Calculated properties

WF4(NiPr2)⁺ formation from gas-phase WF5(NiPr2) (e⁻ + WF5(NiPr2) → WF4(NiPr2)⁺ + F + 2e⁻) | B2GP-PLYP-D3(BJ)//ωB97X-D3(BJ) (remark: not checked against measurements) | 0 K thermochemical limit for the reaction 11.67 eV
gas-phase dissociative ionization e⁻ + Ga(NHMe)3 → Ga(NHMe)2 + NHMe⁺ (rearranged) + 2 e⁻ | CCSD(T)//ωB97X-D3(BJ) (remark: not checked against measurements) | 0 K thermochemical limit for the reaction 9.55 eV
gas-phase dissociative electron attachment e⁻ + MnCp(CO)(CNMe) → MnCp(CO) + CNMe⁻ (as loosely held pieces), CNMe: methyl isocyanide | ωB97M-V//ωB97X-D3(BJ) (remark: not checked against measurements; a ground state's spin is unsure) | 0 K thermochemical limit for the reaction 1.27 eV
gas-phase ion-pair formation e⁻ + ZrH(vinyl)3 → ZrH(vinyl)2⁺ + C2H3⁻ + e⁻ | CCSD(T)//ωB97X-D3(BJ) (remark: not checked against measurements) | 0 K thermochemical limit for the reaction 9.07 eV
gas-phase dissociative electron attachment e⁻ + P(NEtMe)2(OH) → P(NEtMe)(OH)⁻ + NEtMe | B2GP-PLYP-D3(BJ)//ωB97X-D3(BJ) (remark: not checked against measurements) | 0 K thermochemical limit for the reaction 2.54 eV
the gas-phase dissociative ionization e⁻ + Sc(OH)(OEt)2 → Sc(OEt)2⁺ + OH + 2 e⁻ | ωB97M-V//ωB97X-D3(BJ) (remark: not checked against measurements) | 0 K thermochemical limit for the reaction 10.98 eV
the gas-phase dissociative electron attachment e⁻ + BH(tBu)2 → B(tBu)2 + H⁻ | B2GP-PLYP-D3(BJ)//ωB97X-D3(BJ) (remark: not checked against measurements) | 0 K thermochemical limit for the reaction 3.80 eV
gas-phase dissociative ionization e⁻ + Zr(NHMe)(NMe2)3 → Zr(NMe2)3⁺ + NHMe + 2 e⁻ | r2SCAN-D4//ωB97X-D3(BJ) (remark: not checked against measurements) | 0 K thermochemical limit for the reaction 8.87 eV
the gas-phase ion-pair formation e⁻ + V(NtBu)Br3 → V(NtBu)Br2⁺ + Br⁻ + e⁻ | ωB97M-V//ωB97X-D3(BJ) (remark: not checked against measurements) | 0 K thermochemical limit for the reaction 7.91 eV
gas-phase dissociative ionization e⁻ + GeMe2(NMe2) → GeMe(NMe2) + CH3⁺ + 2 e⁻ | CCSD(T)//ωB97X-D3(BJ) (remark: not checked against measurements) | 0 K thermochemical limit for the reaction 11.24 eV
gas-phase dissociative ionization of the MoO2Cl2–tetrahydrofuran complex to the THF radical cation, neutral MoO2Cl2 and 2 electrons, thf: tetrahydrofuran | PBE0-D3(BJ)//ωB97X-D3(BJ) (remark: not checked against measurements) | 0 K thermochemical limit for the reaction 9.57 eV
the gas-phase dissociative ionization e⁻ + Ti(OMe)4(OMe2) → Ti(OMe)4⁺ + Me2O + 2 e⁻ | ωB97M-V//ωB97X-D3(BJ) (remark: not checked against measurements) | 0 K thermochemical limit for the reaction 9.23 eV